GaMg3N3 (space group P63/mmc) / PBEsol / bulk modulus: 97 GPa
Rh3W (space group Pm-3m) / r2SCAN+rVV10 / formation energy: -0.21 eV per atom
La2CoPtO6 (space group P21/c), spins alternating (001) planes / PBEsol / volume: 12.3 Å³ per atom
NbKO3 (space group Pm-3m), +1% [001] uniaxial strain / r2SCAN+D3(BJ)-ATM / energy relative to the unstrained cell: 1.555 meV/atom / uniaxial stress, positive in tension: 3.871 GPa